SiF<sub>4</sub> on the fluorinated (111) surface of bixbyite Y<sub>2</sub>O<sub>3</sub> carrying 3.1 bridging F atoms per nm² (coverage 0.52 per nm², intact) was studied in r²SCAN+rVV10, where its shortest bond from adsorbate F to surface Y equals 2.35 Å, its shortest bond from adsorbate Si to surface O equals 1.65 Å and its largest change in Si-F bond length on adsorption equals 0.144 Å.